DFT results

* potassium lead indium oxide K2PbIn2O6 (C2/m, #12): HSE06 calculated bandgap energy 3.12 eV